With PBE0@PBE, we obtain for a 2D form of InGa₂Se₂S in No. 8 (1 layer) a calculated Eg (direct) of 3.510 eV.